crystal; space group; case; experimental value; method; remark; result
Rb2BrI; P4/mmm; neutral H at an interstitial site, 32-atom supercell, elemental reference states; -; PET-OMat-S (machine-learned potential); -; formation enthalpy 2.1 eV
CuAl7; R-3m; (11-20) face, t_film = 7.1 Å; -; LDA; -; D(E) averaged from about 0.2 eV below to about 0.2 eV above EF 0.405 states/eV per atom
Si3Ge; P-4m2; -; -; revTPSS; -; ΔE_mix vs. Fd-3m Ge and Fd-3m Si 18.08 meV atom⁻¹
CoWP; Pnma; (010) face, t_film = 3.8 Å; -; r2SCAN; doubtful: it includes the strain energy of another functional's geometry; surface energy σ 2.4 J/m²
face-centered cubic elemental silver; -; -; -; PBEsol; -; D(E) averaged from about 0.4 eV below to about 0.4 eV above EF 0.293 states/eV per atom
tin(II) sulfide; Pnma; (010) face, t_film = 4.0 Å; SnS (Pnma): ionisation energy = 4.71 eV (single crystal, 300 K, XPS); HSE06@PBE; -; valence band maximum below the vacuum level 5.6 eV
argutite (germanium oxide); -; (110) face, t_film = 12.5 Å; bulk GeO2 (rutile, P42/mnm): band gap = 4.68 eV; HSE06@PBE; -; calculated Eg^dir 3.237 eV
BiSb3Te6; Pm; 2D form, 1-layer; -; LDA; -; cleaving energy 0.3 J/m²
zinc-blende cadmium selenide; -; (110) face, t_film = 6.4 Å; CdSe (phase not stated): ionisation energy = 6.62 eV (single crystal, (110) face, 1x1 surface); HSE06; -; valence band maximum below the vacuum level 6.2 eV
HfZrZn2; Cmm2; -; -; PBE; -; average volume per atom 19 Å3/atom
BaSrCuO3; Imm2; (010) face, t_film = 8.0 Å; -; SevenNet-0 (machine-learned potential); -; surface energy σ 0.6 J/m²
Al3In; I4/mmm; Sn substituting for Al (site 2 of 2), 1 in 24; -; rev-vdW-DF2; -; D(E) averaged from about 0.4 eV below to about 0.4 eV above EF 0.458 states/eV per atom
ZrTiSn2Se8; P2/m; 2D form, 2-layer; -; PBE; -; calculated energy band gap 0.0 eV
hafnium ditelluride; P-3m1; 2D form, 1-layer; -; optB88-vdW; -; D(E) averaged from about 0.2 eV below to about 0.2 eV above EF 0.155 states/eV per atom
anatase-type SnO2; I41/amd; (100) surface, 6.0 Å film; SnO2 (P42/mnm): electron affinity = 4.9 eV; r2SCAN; -; E_vac − E_CBM 5.0 eV
Co2AlPb2; P-3m1; -; -; EAM (force field); without LO-TO splitting; top zone-centre optical mode 308 cm⁻¹